Computed values

(100) surface of Si<sub>0.5</sub>Ge<sub>0.5</sub> in the 2×1 reconstruction with one Cl at each end of every dimer, etch step Cl2(g) → Cl (held as an anion, near the surface but with no covalent bond to it) + Cl (on the site's neighbour Ge and the site's own Si), with the surface's Ge-Si (the named bond) parted (the first reaction of Cl2 near the Si-Ge dimer bond of (*Ge)2(*GeCl)SiCl), near the site: one Ge that starts bonded to Cl at 2.16, Si at 2.40, Si at 2.41 and Si at 2.46 Å, 1.22 nm² cell | transition-state theory on r2SCAN+rVV10 (remark: this method missed its lab check on barriers; another bond may react more easily; one random arrangement of the alloy) | decadic logarithm of the barrier-crossing frequency per vacant site in s⁻¹ from the gas at 1 Torr and 25 °C: -4.0 | decadic logarithm of the barrier-crossing frequency per vacant site in s⁻¹ from the gas at 1 Torr and 250 °C: -1.3 | decadic logarithm of the barrier-crossing frequency per vacant site in s⁻¹ from the gas at 1 Torr and 600 °C: 0.3 | log10 of the rate constant in s⁻¹ for passage from the adsorbed state through the TS at 25 °C: 2.4 | log10 of the rate constant in s⁻¹ for passage from the adsorbed state through the TS at 250 °C: 6.3
wurtzite GaN (P6<sub>3</sub>mc), complex formed by a Ga monovacancy and Mn substituting for Ga (V<sub>Ga</sub>–Mn<sub>Ga</sub>), charge 0, spin 5/2, about Cs symmetry, nucleus: Ga with 4 N at 1.93 to 1.95 Å, 4.51 Å from the atom with the most spin, mean of 2 alike | hybrid DFT (HSE06) (remark: may be spin-contaminated; the isotropic part lacks core polarization) | A<sub>iso</sub>(⁶⁹Ga): -20.1 MHz | b(⁶⁹Ga) (axial hf term, A∥ = a + 2b): -0.13 MHz
m-ZrO<sub>2</sub>, complex formed by Ta substituting for Zr and N substituting for O (Ta<sub>Zr</sub>–N<sub>O</sub>), charge -1, spin 1/2, on the O site with 4 Zr at a mean 2.21 Å, about C1 symmetry, nucleus: Zr with 7 O at 2.05 to 2.29 Å, 3.48 Å from the atom with the most spin | hybrid DFT (HSE06) (remark: hardly checked against measurements for such a metal; the isotropic part is numerically unsure by about 3 MHz; the isotropic part lacks core polarization) | ⁹¹Zr principal hyperfine coupling constant of smallest magnitude: -8.30 MHz | intermediate-magnitude principal value of the ⁹¹Zr hyperfine tensor: -9.65 MHz | ⁹¹Zr hyperfine interaction tensor eigenvalue of greatest magnitude: -10.2 MHz
Sn on In's site near the interface of amorphous HfO2 on amorphous In3GaZn2O8, 6.3 Å into the amorphous In3GaZn2O8 from interface 2, at a site bonded to 5 O | DFT (r2SCAN) (remark: one site in one model; shallow levels aren't counted) | equilibrium charge state over the entire bandgap of amorphous In<sub>3</sub>GaZn<sub>2</sub>O<sub>8</sub>: 1 e
β-Si<sub>3</sub>N<sub>4</sub>, complex formed by Ti substituting for Si and Mg substituting for Si (Ti<sub>Si</sub>–Mg<sub>Si</sub>), net spin 0 μB at charge 0 and 1 μB at charge -1, in a metastable form at charge -1 | DD-r2SCAN (remark: from an extrapolated curve; such values missed their lab check) | Franck–Condon energy E<sub>FC</sub> in final charge state 0, from the ground-state geometry of initial charge state -1: 1.86 eV
SiO<sub>2</sub> (amorphous, OH coverage 4.1 nm⁻²), reaction O-H* + O-Al(OiPr)2* → (O)2Al(OiPr)* + iPrOH (later ligand exchange; following O-H* + Al(OiPr)3 → O-Al(OiPr)2* + iPrOH; the grafted Al is bonded to one O and one OH of the surface), 1.45 nm² cell | HSE06-D3(BJ)//r2SCAN+rVV10 (remark: one patch of a glass that a learned potential made) | calculated energy gap of the unreacted thin slab including surface states: 5.81 eV | highest occupied orbital energy E<sub>HOMO</sub> of the unreacted slab (vacuum level at zero): -7.28 eV | slab LUMO energy relative to vacuum before the reaction step: -1.47 eV | calculated energy gap of the thin slab including surface states at the reaction's saddle point: 5.96 eV | calculated post-reaction bandgap of the thin slab with surface states included and any volatile product desorbed: 6.35 eV | E<sub>HOMO</sub> (slab, vs. vacuum, after reaction, any gas product removed): -7.91 eV
Os<sub>2</sub>Al<sub>3</sub> (I4/mmm), unsupported nanowire of diameter 0.47 nm with its axis along [100], made, 4 atoms per repeat, as Al2Os2 | PBEsol on rescaled r2SCAN geometries (remark: this method missed its lab check on elements' work functions; the relaxation wasn't fully converged) | Φ: 4.00 eV
product complex of the gas-phase ligand exchange Cu(iPr-amd) + SiH(CH3)3 → CuH + Si(CH3)3(N(C(CH3)(NCH(CH3)2))(CH(CH3)2)), singlet; iPr-amd: N,N'-diisopropylacetamidinate | PBE0-D3(BJ)//ωB97X-D3(BJ) (remark: not checked against measurements) | relative enthalpy ΔH at 298 K (isolated reactants taken as zero): -128.9 kJ mol⁻¹
alpha-Al<sub>2</sub>O<sub>3</sub> (R-3c), complex formed by La substituting for Al and C substituting for Al (La<sub>Al</sub>–C<sub>Al</sub>), charge -2, spin 1/2, about C1 symmetry, nucleus: Al with 3 O at 1.80 to 1.88 Å and 1 C at 2.11 Å, 2.11 Å from the atom with the most spin | hybrid DFT (HSE06) | e²qQ/h of ²⁷Al: 5.76 MHz | electric field gradient asymmetry parameter: 0.63 | atomic spin population (Voronoi partitioning): 0.016 electrons | local s-channel spin population (PAW-sphere projection): 0.003 electrons | site-projected net spin of p character (PAW sphere): 0.005 electrons | d-orbital spin population in the atom's PAW sphere: 0.004 electrons
non-crystalline Ga<sub>2</sub>O<sub>3</sub>, O atom (bonded to 3 Ga; 3.97 Å from the defect) (the lower in coupling of 2 such) at interstitial H (charge -1; as a hydroxyl; nearest metals Ga at 2.4 Å, Ga at 2.6 Å, Ga at 2.6 Å, Ga at 2.7 Å and Ga at 2.8 Å) | DFT (r2SCAN) (remark: such values missed their lab check; a learned potential made the glass; metals trap two of the electrons; includes a lasting rearrangement of the glass) | C_Q(¹⁷O): 4.86 MHz | quadrupolar asymmetry parameter η<sub>Q</sub>: 0.20
4H-SiC (P63mc), vanadium (V, which isn't a vacancy) on Si's site next to a vacancy of Si, in its lowest form at each charge | hybrid DFT (HSE06) (remark: the spin is unsure; not checked against measurements) | (-2/-3) triple acceptor level above the valence band: 2.67 eV | pressure coefficient of the (-2/-3) transition level relative to the valence band maximum: 16 meV/GPa | pressure dependence of the (-2/-3) level depth below E<sub>C</sub>, d(E<sub>C</sub> − E<sub>T</sub>)/dP: -14 meV/GPa
rutile SnO<sub>2</sub>, clean (110) surface, ordered monolayer of the sulfonic acid C8H18O3S (R-SO3H → RSO3* + H*, R = octyl, H* on a surface anion), 2.33 molecules per nm², 1 per cell | rev-vdW-DF2 (remark: this kind of calculation missed its lab check; sensitive to the slab's thickness) | ML thickness (top atom of uncoated substrate to top atom of film, leaving out H): 6.2 Å